Q: What does rev-vdW-DF2 give for ZnFeSe2 (space group P-4m2) (remark: not the ground state)?
A: The density is 5.334 g/cm³, the mean distance to the nearest neighbour is 2.499 Å, the lattice constant a is 3.981 Å, the lattice constant c is 5.483 Å and the mean distance from the Zn site to its 8 nearest neighbours is 2.657 Å.

Task: estimate the PBEsol result for Hf₂PbBaO₆ (space group No. 38).
Answer: density 9.328 g/cm³, mean distance to the nearest neighbour 2.174 Å, lattice constant a 4.129 Å, lattice constant b 8.294 Å, lattice constant c 8.292 Å and mean distance from the Ba site to its 8 nearest neighbours 2.874 Å

Q: What does PBE give for GaOs₂P (space group No. 4)?
A: The density is 13.80 g/cm³, the mean distance to the nearest neighbour is 2.355 Å, the lattice constant a is 4.850 Å, the lattice constant b is 4.878 Å, the lattice constant c is 4.913 Å and the β of the conventional cell is 95.04 °.

Q: What does PBE give for InFeAsS (space group No. 129)?
A: The density is 5.786 g/cm³, the mean distance to the nearest neighbour is 2.595 Å, the lattice constant a is 4.997 Å, the lattice constant c is 6.382 Å and the mean distance from the In site to its 4 nearest neighbours is 2.658 Å.

Q: What does PBEsol give for SbTaN₂O (space group No. 69)?
A: The density is 8.953 g/cm³, the mean distance to the nearest neighbour is 2.061 Å, the lattice constant a is 7.705 Å, the lattice constant b is 8.031 Å, the lattice constant c is 8.314 Å and the mean distance from the Sb site to its 8 nearest neighbours is 2.671 Å.

Task: estimate the PBE result for NiLiP (space group No. 129).
Answer: density 3.958 g/cm³, mean distance to the nearest neighbour 2.368 Å, lattice constant a 3.730 Å, lattice constant c 5.825 Å and mean distance from the Ni site to its 4 nearest neighbours 2.264 Å

Task: estimate the PBE result for K2NiF4-type MnSr₂O₄.
Answer: density 5.268 g/cm³, mean distance to the nearest neighbour 2.102 Å, lattice constant a 3.843 Å, lattice constant c 12.56 Å and mean distance from the Mn site to its 6 nearest neighbours 1.932 Å
As measured, it has a = 3.79, c = 12.43 Å (K2MgF4 type).

Task: estimate the PBEsol result for Ni₂CoIrSi₄ (space group No. 6).
Answer: density 8.071 g/cm³, mean distance to the nearest neighbour 2.292 Å, lattice constant a 5.247 Å, lattice constant b 3.244 Å, lattice constant c 5.813 Å and β of the conventional cell 90.20 °

Q: What does PBEsol give for cadmium(II) oxide (space group No. 225)?
A: The density is 8.197 g/cm³, the mean distance to the nearest neighbour is 2.352 Å, the lattice constant a is 4.703 Å and the mean distance from the Cd site to its 6 nearest neighbours is 2.352 Å.
As measured, CdO (Fm-3m) has a density of 8.15 g/cm³ (293 K, crystalline) and a = 4.7 Å.

Task: estimate the PBEsol result for 2H-silicon carbide (wurtzite input cell).
Answer: density 3.202 g/cm³, mean distance to the nearest neighbour 1.887 Å, lattice constant a 3.081 Å, lattice constant c 5.057 Å and shortest distance from Si to another atom 1.887 Å
Experimentally, SiC (P63mc) has a density of 3.2 g/cm³ (2H wurtzite, single crystal, X-ray density, X-ray diffraction) and a = 3.08 Å (2H, approximate value).

Q: What does PBEsol give for RePdS₄ (space group No. 74)?
A: The density is 6.092 g/cm³, the mean distance to the nearest neighbour is 2.372 Å, the lattice constant a is 6.244 Å, the lattice constant b is 7.166 Å, the lattice constant c is 10.26 Å and the mean distance from the Re site to its 6 nearest neighbours is 2.367 Å.

Q: What does PBE give for CoNa₃O₃ (space group No. 217) (-2.25% [001] uniaxial strain)?
A: The density is 2.659 g/cm³, the mean distance to the nearest neighbour is 2.020 Å, the shortest distance from Co to its first shell of neighbours is 1.781 Å, the longest distance from Co to its first shell of neighbours is 1.787 Å and the mean transverse strain is 0.694 %.

Task: estimate the PBE result for Ge₂C (space group No. 164).
Answer: density 4.901 g/cm³, mean distance to the nearest neighbour 2.109 Å, lattice constant a 3.716 Å, lattice constant c 8.911 Å and mean distance from the C site to its 4 nearest neighbours 2.130 Å

Task: estimate the PBEsol result for Ge2NbZrO6 (space group P4/mmm).
Answer: density 5.381 g/cm³, mean distance to the nearest neighbour 2.153 Å, lattice constant a 4.038 Å, lattice constant c 8.052 Å and mean distance from the Ge site to its 12 nearest neighbours 2.854 Å

Q: What does r2SCAN give for Ti₅SiN₈ (space group No. 216)?
A: The density is 4.324 g/cm³, the mean distance to the nearest neighbour is 1.907 Å, the lattice constant a is 8.354 Å and the mean distance from the Ti site to its first shell of neighbours is 2.040 Å.

Task: estimate the PBEsol result for Bi₃Sn₅ (space group No. 160).
Answer: density 8.561 g/cm³, mean distance to the nearest neighbour 3.112 Å, lattice constant a 8.739 Å, lattice constant c 10.74 Å and mean distance from the Sn site to its first shell of neighbours 3.128 Å